First-principles data

formula; space group; functional; result
Ti6VRh5 intermetallic; Cmmm; DFT (r2SCAN); "R at λ = 450 nm 45 %; R at λ = 550 nm 58 %; R at λ = 633 nm 64 %; R at λ = 650 nm 65 %"
YSn2Te4 (yttrium tin telluride); Cmcm; r2SCAN+rVV10; "average Bader charge of Y 1.83 e; average Bader charge of Sn 0.77 e; average Bader charge of Te -0.84 e"
Ba2MgSn intermetallic; Fm-3m; DFT (r2SCAN); "shortest Ba–Mg bond length 3.70 angstrom; shortest Ba–Sn bond length 3.70 angstrom"
MgCrO4 (magnesium chromate); Cmcm; r2SCAN shifted to the HSE06 gap; "direct-transition absorption onset at α = 1 × 10⁴ cm⁻¹ 3.88 eV; calculated blueshift of the absorption onset from the bandgap 0.10 eV; direct-transition absorption onset at α = 10 × 10⁴ cm⁻¹ 4.12 eV; absorption coefficient at 589 nm from direct transitions 0.00 per μm; ideal solar cell efficiency for a 0.5 μm thick absorber with direct absorption only 0.1 %"
La2GaSi3; Imm2; DFT (r2SCAN); "shear modulus μ 48.2 GPa; modulus of elasticity 120 GPa; ν 0.25; density ρ 5.39 g cm⁻³; bulk modulus under hydrostatic loading 78.2 GPa; universal anisotropy index A^U 0.37"
iron metagermanate clinopyroxene; C2/c; r2SCAN+U; splitting between the top valence band and the next same-spin band 0.18 eV
MgMn6GaGe5 (magnesium manganese gallium germanide); Cm; DFT (r2SCAN); "magnitude of the Ga quadrupole coupling constant 6.30 MHz; highest NQR transition frequency for Ga 3.21 MHz"
Cs2LiAmI6; Fm-3m; r2SCAN+rVV10; "absolute value of the spin moment μS at the Am site (SOC included) 5.81 Bohr magnetons; total ms (with SOC) 5.87 μB per formula unit"
Na2MgCoF7 (sodium magnesium cobalt fluoride); Imma; r2SCAN+U; average volume per atom 12 A^3/atom
La2NiPd3Ge4; P-4m2; DFT (r2SCAN); "imaginary part of the interband dielectric function at 0.5 eV 68; imaginary part of the interband dielectric function at 0.75 eV 41; imaginary part of the interband dielectric function at 1 eV 26; imaginary part of the interband dielectric function at 1.25 eV 21; imaginary part of the interband dielectric function at 1.5 eV 15; imaginary part of the interband dielectric function at 2 eV 13"
RbVCl5 (rubidium vanadium chloride); Imm2; r2SCAN+U+rVV10; "rubidium 4p occupation number per atom 6.0; Rb 4p-band center vs. VBM (occupied states) -9.56 eV; vanadium 3d occupation number per atom 3.4; V 3d-band center vs. VBM (occupied states) -2.91 eV; chlorine 3p occupation number per atom 5.4; Cl 3p-band center vs. VBM (occupied states) -2.28 eV"
AmMo2O7F; P2/c; DFT (r2SCAN); net spin moment 0.0 μ_B/atom
cubic Cr3B7O13Cl; -; r2SCAN+U shifted to the HSE06 gap; "long-wavelength limit of the optical refractive index n∞ 1.74; ε∞ 3.02; RI at 589 nm 1.75; Abbe value 67; direct-transition absorption onset at α = 1 × 10⁴ cm⁻¹ 4.62 eV; calculated blueshift of the absorption onset from the bandgap 0.03 eV"
Au5Ge2Bi2; C2/m; DFT (r2SCAN); "R at λ = 450 nm 63 %; R at λ = 550 nm 64 %; R at λ = 633 nm 65 %; R at λ = 650 nm 65 %"
La2Pt2Te (lanthanum platinum telluride); P4/mbm; r2SCAN+rVV10; "tellurium 5s occupation number per atom 1.7; mean energy of the filled tellurium 5s states measured from the Fermi level -11.79 eV; tellurium 5p occupation number per atom 4.3; mean energy of the filled tellurium 5p states measured from the Fermi level -3.48 eV"
Mn2Fe(CN)6; P-31m; DFT (r2SCAN); "band-gap shift per unit pressure -36.5 meV/GPa; calculated dE_g/d ln V 2.56 eV; calculated hydrostatic deformation potential of the lowest direct gap (dE/d ln V) 2.89 eV; logarithmic derivative of the magnetic moment with respect to volume 0.14; bulk modulus under hydrostatic loading 70.3 GPa"